Simulation summary

Ta6GeSi (Pm-3, #200), under biaxial strain of +1% in the (001) plane by MACE-MPA-0 (machine-learned potential) => elastic strain energy 4.077 meV per atom, direction-averaged in-plane stress σip (positive for tension) 3.832 GPa
YTlOSe (Pmm2, #25), under biaxial strain of +1.6% in the (010) plane by PBEsol => elastic strain energy 2.401 meV per atom, direction-averaged in-plane stress σip (positive for tension) 0.921 GPa
SnSi3 (P3m1, #156), +3.6% uniaxial deformation along [1-100], cell otherwise fixed by GFN1-xTB (tight binding) => elastic strain energy 10.80 meV per atom, tension-positive uniaxial stress 3.881 GPa
WTa3O8 (Cmmm, #65), under biaxial strain of +2% in the (001) plane by PET-OMat-S (machine-learned potential) => elastic strain energy 11.18 meV per atom, direction-averaged in-plane stress σip (positive for tension) 7.452 GPa
Zr3Si3N8 (R-3m, #166), +1% [11-20] uniaxial strain by PBEsol => elastic strain energy 0.683 meV per atom, tension-positive uniaxial stress 2.017 GPa
CdHgBr4, sheet, uniaxially strained in-plane by +3.2%, normal to a shortest lattice vector by PBE => elastic strain energy 1.959 meV per atom, in-plane uniaxial stress (+ tensile, − compressive) 0.436 N/m
zinc blende cadmium sulphide, -1% [001] uniaxial strain by PET-OMat-S (machine-learned potential) => elastic strain energy 0.205 meV per atom, tension-positive uniaxial stress -0.266 GPa
HfTaSi2O8 (C2/m, #12), under biaxial strain of -0.75% in the (100) plane by r²SCAN+D3(BJ) => elastic strain energy 1.666 meV per atom, direction-averaged in-plane stress σip (positive for tension) -2.904 GPa
Ge5Si3 (Pmm2, #25), -1.5% [100] uniaxial strain by Tersoff (force field) => elastic strain energy 2.196 meV per atom, tension-positive uniaxial stress -2.164 GPa
SiSn (P6_3mc, #186), (0001) plane strained biaxially by +1%, remaining dimensions unchanged by GFN1-xTB (tight binding) => elastic strain energy 2.400 meV per atom, direction-averaged in-plane stress σip (positive for tension) 1.366 GPa
rutile zinc fluoride, (001) plane strained biaxially by +2.4%, remaining dimensions unchanged by PET-OMAD-S (machine-learned potential) => elastic strain energy 8.224 meV per atom, direction-averaged in-plane stress σip (positive for tension) 4.365 GPa
AlN (aluminum nitride) (Fm-3m, #225), -1% [111] uniaxial strain by PBEsol => elastic strain energy 1.929 meV per atom, tension-positive uniaxial stress -6.710 GPa
YInSc2Al2N6 (C2, #5), +0.8% [010] uniaxial strain by PBE => elastic strain energy 0.594 meV per atom, tension-positive uniaxial stress 2.388 GPa
GaAl3P2As2 (Pm, #6), under biaxial strain of -1% in the (001) plane by PET-OMat-S (machine-learned potential) => elastic strain energy 2.146 meV per atom, direction-averaged in-plane stress σip (positive for tension) -1.567 GPa
Pb2SbVO6 (Amm2, #38), +2% uniaxial deformation along [010], cell otherwise fixed by MACE-MPA-0 (machine-learned potential) => elastic strain energy 3.847 meV per atom, tension-positive uniaxial stress 4.432 GPa
L11 NiCu, +3% uniaxial deformation along [0001], cell otherwise fixed by MEAM (force field) => elastic strain energy 9.175 meV per atom, tension-positive uniaxial stress 8.319 GPa
cubic gallium arsenide, under biaxial strain of +1.5% in the (110) plane by bond-order (force field) => elastic strain energy 4.651 meV per atom, direction-averaged in-plane stress σip (positive for tension) 2.158 GPa
GaAlN2 (P3m1, #156), under biaxial strain of -2% in the (0001) plane by PBEsol+D3(BJ) (remark: doubtful: it includes the strain energy of another functional's geometry) => elastic strain energy 27.82 meV per atom
MnFe2Ni3 (C2/m), -3% uniaxial strain along [100] by MEAM (force field) => elastic strain energy 6.419 meV per atom, tension-positive uniaxial stress -5.838 GPa
SnSeN2S (I-4m2, #119), -1% [110] uniaxial strain by PBEsol => elastic strain energy 0.575 meV per atom, tension-positive uniaxial stress -1.167 GPa
Fe2Pt3Ni3 (P4mm, #99), -1% [001] uniaxial strain by EAM (force field) => elastic strain energy 0.148 meV per atom, tension-positive uniaxial stress -0.398 GPa
Bi2FeAlO6 (R3, #146), under biaxial strain of +2% in the (0001) plane by r2SCAN (remark: not the ground state; doubtful: two programs disagree under PBEsol) => elastic strain energy 9.635 meV per atom
Re3B (Cmcm), +3% uniaxial strain along [010] by PET-OMat-S (machine-learned potential) => elastic strain energy 10.35 meV per atom, tension-positive uniaxial stress 8.947 GPa
CsLuS2O8 (C2/m, #12), under biaxial strain of +0.5% in the (100) plane by PBE => elastic strain energy -0.019 meV per atom, direction-averaged in-plane stress σip (positive for tension) 0.261 GPa
InGaPSb (P3m1, #156), under biaxial strain of -1.2% in the (0001) plane by PBE => elastic strain energy 3.209 meV per atom, direction-averaged in-plane stress σip (positive for tension) -1.507 GPa
K5AgSe3 (P-62m, #189), under biaxial strain of -0.75% in the (0001) plane by PBEsol => elastic strain energy 0.737 meV per atom, direction-averaged in-plane stress σip (positive for tension) -0.414 GPa
SnZrO3 (R3m, #160), under biaxial strain of -0.5% in the (0001) plane by r2SCAN => elastic strain energy 0.660 meV per atom, direction-averaged in-plane stress σip (positive for tension) -1.432 GPa
zinc blende gallium antimonide, -2.4% uniaxial deformation along [001], cell otherwise fixed by PET-OMAD-S+D3(BJ) (machine-learned potential) => elastic strain energy 3.768 meV per atom, tension-positive uniaxial stress -1.856 GPa
o-hafnia (Pca2_1, #29), (001) plane strained biaxially by +2.4%, remaining dimensions unchanged by PBEsol (remark: doubtful) => elastic strain energy 19.47 meV per atom
MgZnAl4O8 (F-43m, #216), -3% uniaxial deformation along [001], cell otherwise fixed by rigid-ion Morse (force field) => elastic strain energy 7.599 meV per atom, tension-positive uniaxial stress -8.778 GPa
SiGe (Pmma, #51), under biaxial strain of +2.4% in the (100) plane by GFN1-xTB (tight binding) => elastic strain energy 12.11 meV per atom, direction-averaged in-plane stress σip (positive for tension) 3.366 GPa
rutile tin dioxide, under biaxial strain of +0.8% in the (001) plane by rigid-ion Morse (force field) => elastic strain energy 1.951 meV per atom, direction-averaged in-plane stress σip (positive for tension) 3.202 GPa